Crystal; Case; Method; Remark; Result
clean GaAs(001)-c(4×4)β surface; reaction In(CH3)3(g) → In(CH3)2* + CH3* (dissociative adsorption) at the two atoms of one dimer (bare As and bare As), dimer in the middle position of its block, in-plane cell area 1.28 nm²; transition-state theory on r2SCAN+rVV10; this method missed its lab check on barriers; "log10 of the gas-surface reaction rate in s⁻¹ per free site at a reactant gas pressure of 1 Torr and 400 °C -4.5; log10 of the gas-surface reaction rate in s⁻¹ per free site at a reactant gas pressure of 1 Torr and 550 °C -3.7; log10 of the gas-surface reaction rate in s⁻¹ per free site at a reactant gas pressure of 1 Torr and 700 °C -3.1; log10(k/s⁻¹) from the adsorbed state at 400 °C 3.4; log10(k/s⁻¹) from the adsorbed state at 550 °C 4.9; log10(k/s⁻¹) from the adsorbed state at 700 °C 6.0"
clean cubic TaN(100) in a distorted geometry; "C atom (bonded to H and 2 C, and to Ta of the surface; C-C 1.39 to 1.52 Å, C-surface Ta 2.47 Å) of intact adsorbed Ru(EtCp)2, surface coverage 0.65 nm⁻²"; r2SCAN ΔSCF on r2SCAN+rVV10 geometries; "not checked against measurements; the thin slab distorts; the surface is metastable, as it has a lower form; a lower magnetic state wasn't used; partly dissociated, with a bond stretched by over 18%; the slab is probably too thin, so it may be 0.4 eV off; a bond of the surface opens"; "C 1s core-level shift (CLS), vacuum-aligned by adding the adsorbate-free surface's work function, referenced to C bonded to H, 2 C and Ru in an isolated Ru(EtCp)2 molecule (heavy-neighbour distances 1.43, 1.43 and 2.18 Å) -2.50 eV; initial-state part of the C 1s shift (relative to C bonded to H, 2 C and Ru in gaseous Ru(EtCp)2, 1.43, 1.43 and 2.18 Å from its heavy neighbours, after adding the adsorbate-free surface's work function) -0.31 eV; final-state (screening) part of the C 1s shift (relative to C bonded to H, 2 C and Ru in gaseous Ru(EtCp)2, 1.43, 1.43 and 2.18 Å from its heavy neighbours, after adding the adsorbate-free surface's work function) -2.19 eV"